Simulation summary

Formula; Space group; System; Method; Remark; Result
octafluorocyclobutane adsorbed on fluorinated bixbyite Y2O3(111), with 3.1 bridging F per nm²; -; coverage 0.52 per nm², intact; r2SCAN+rVV10; -; "surface deformation energy 0.01 eV; energy cost of distorting the adsorbate from its free geometry to its adsorbed geometry 0.03 eV; adsorbate-surface interaction energy E_int at the adsorbed geometry -0.69 eV; adsorption energy contribution from nonlocal vdW correlation -0.33 eV"
gas-phase conversion of SiHF3 to SiH2F2 via protonolysis by H2 with release of HF; -; -; CCSD(T)//ωB97X-D3(BJ); -; reaction enthalpy ΔHr (298 K) 149.4 kJ mol⁻¹
α-Al2O3; R-3c; Ge on Al's site next to a vacancy of Al, charge -1, spin 1/2, about C1 symmetry, nucleus: Ge with 6 O at 1.84 to 1.95 Å, part of the defect, 7.94 Å from the atom with the most spin; PBEsol on HSE06 geometries; the isotropic part lacks core polarization; "⁷³Ge isotropic HF parameter a 0.21 MHz; ⁷³Ge axial hyperfine parameter b (defined by A∥ = a + 2b) -0.01 MHz"
Si(100)-(2×1):Br with one Br per dimer Si atom; -; one impact of a neutral 50 eV Ar atom, incident at 30° from the normal, on a line that passes 1.79 Å from Br 2.1 Å above the top and 1.40 Å from Si at the top, slab at 0 K; PBEsol molecular dynamics; "not checked against measurements; one trajectory, not a mean"; "kinetic energy of the scattered Ar 1.42 eV; ratio of outgoing to incoming kinetic energy for scattered argon 2.8 %"
diamond-cubic Ge; -; N_Ge–V_Ge, at the measured lattice, charge -2, spin 1/2, about Cs symmetry, nucleus: Ge with 4 Ge at 2.45 to 2.49 Å, 4.33 Å from the atom with the most spin, mean of 2 alike; HSE06 hybrid DFT; "probably depends on the cell's size; sensitive to the k-mesh"; "integrated spin magnetization in the atom's Voronoi volume 0.037 electrons; s-projected spin magnetization within the atom's PAW sphere 0.003 electrons; p-projected spin magnetization within the atom's PAW sphere 0.019 electrons; integrated d spin density inside the atomic PAW sphere 0.001 electrons"
gaseous Ir(hfac)(NH2)2(CO)2; -; hfac: hexafluoroacetylacetonate; ωB97X-D3(BJ); -; net dipole moment 1.37 D
thermal ALD of CuAl2 on Al/Cu-terminated θ-CuAl2(101) from Cu(P(CH3)3)(acac), then Al(CH3)2Cl, then H2; -; doses: 10 Pa for 2 s then 100 Pa for 10 s then 100 Pa for 10 s, with 5 s purges, acac: acetylacetonate; a mean-field microkinetic model on optB88-vdW//rev-vdW-DF2 (worse than guessing on published processes); "this model missed its lab check; growth from the precursor alone may be false; the precursor already loosens a ligand as it lands; the model has no sink for the precursor's carbon, so any that stays limits growth; saturation is unsure, as dense layers rebuild the surface; no growth of CuAl2, with solid C favoured; that may be false, as this functional puts deposition too far uphill"; "net Al gain per ALD cycle at a substrate temperature of 100 °C -0.013 atoms/nm²; net Cu gain per ALD cycle at a substrate temperature of 100 °C -0.0057 atoms/nm²"
the reaction Mo(NH2)Cp2* + H* → Mo(NH2)(Cp)* + CpH* on Mo/N-terminated β-Mo2N(001); -; -; harmonic transition-state theory on rev-vdW-DF2; "this method missed its lab check on barriers; an adsorbate's ring lies on the surface, and has nearly left its metal; only an estimate, as no saddle converged"; "lg(kf/s⁻¹) at 200 °C, site-normalised, unit coverages -9.3; lg(kf/s⁻¹) at 300 °C, site-normalised, unit coverages -5.4; lg(kf/s⁻¹) at 400 °C, site-normalised, unit coverages -2.7"